formula & system & method & d(Si_ads–Ru_surf), shortest [Å] & d(I_ads–Ru_surf), shortest [Å] & Si-H bond length of the adsorbed species [Å] & Si-I bond length of the adsorbed species [Å] \\
\hline
SiH2I adsorbed on Ru/Si-terminated CsCl-type RuSi(110) precovered with 2.1 tmm per nm² & 0.97 nm² cell, tmm: trimethylenemethane & rev-vdW-DF2 & 2.34 & 2.79 & 1.50 & 2.68 \\